First-principles data

4L MoS2 (AbA/BcB/AbA/BcB), sites labeled bottom to top, uppercase for anions, external vertical field D/ε0, upward taken as positive, frozen geometry, potential in the vacuum above minus that below, external linear potential removed; rev-vdW-DF2 (remark: not checked against measurements); electrostatic potential jump at a displacement field of -2 V/nm: -4252.2 mV; electrostatic potential jump at a displacement field of -1 V/nm: -2157.3 mV; electrostatic potential jump at a displacement field of -0.4 V/nm: -900.8 mV; electrostatic potential jump at a displacement field of 0 V/nm: -62.9 mV; electrostatic potential jump at a displacement field of 0.4 V/nm: 774.8 mV; electrostatic potential jump at a displacement field of 1 V/nm: 2031.4 mV